Formula; Space group; System; Functional; Remark; net spin moment [μ_B/atom]
MnFe₂ intermetallic; P-3m1, no. 164; (0001) facet, d_slab = 7.3 Å; PBE; doubtful; 1.27
bcc iron(110) surface; Im-3m, no. 229; d_slab = 16.0 Å; PBE; -; 2.29
FeOCl; Pmmn; sheet, 3 layers; optB88-vdW; not the ground state; 1.43
GeCrTe₃; -; 2D sheet; PBE+U; -; 0.60
Mn₃Sn intermetallic; P6₃/mmc, no. 194; -; PBEsol; -; 1.24
FeMg₃Si₂O₈; Pmc2₁, no. 26; -; WC; -; 0.29
fcc cobalt(001) surface; -; d_slab = 5.2 Å; PBEsol; -; 1.76
L12 Fe₃Al(111) surface; -; d_slab = 6.2 Å; PBE; -; 1.62
B2 FeCo(110) surface; -; d_slab = 8.0 Å; PBE; -; 2.23
silver; -; (111)-cut slab, approximately 7 Å thick, with Co on the outermost Ag sites; PBEsol; -; 1.31
β-cesium chromium trichloride(100) surface; -; d_slab = 6.2 Å; PBEsol+U; not the ground state; 0.80
Fe₂AsI; P4mm, no. 99; 2D sheet, 1 monolayer; PBE+D3(BJ); -; 1.27
FeNiB2; I-4m2; (100) surface, 7.4 Å film; PBE; -; 0.33
Fe₂CoNi intermetallic; P4/mmm, no. 123; (110) facet, d_slab = 7.2 Å; PBE; -; 1.97
NiCu intermetallic; Pm-3m, no. 221; (110) facet, d_slab = 7.9 Å; LDA; -; 0.16
gadolinium yttrium aluminum oxide GdYAl₂O₆; R32, no. 155; -; PBE; -; 0.70
Co2AgCu4; C2/m; (100) surface, 10.5 Å film; r2SCAN; -; 0.53
titanium vanadium oxide TiVO₄; Pmn2₁, no. 31; -; HSE06; -; 0.17
MnFe₂Co intermetallic; P4mm, no. 99; -; r2SCAN; -; 2.65
tungsten rhenium sulfide WRe₂S₆; -; 2D sheet; PBE; -; 0.14
RhCo₂ intermetallic; P-3m1, no. 164; (10-10) facet, d_slab = 4.5 Å; PBE; -; 1.50
rock-salt gadolinium nitride(110) surface; -; d_slab = 8.7 Å; PBEsol; -; 3.50
GeCo; Pm-3m; (110) surface, 4.1 Å film; PBE; -; 0.32
potassium iron arsenide KFe₂As₂; I4/mmm, no. 139; (101) facet, d_slab = 3.6 Å; PW91; -; 0.87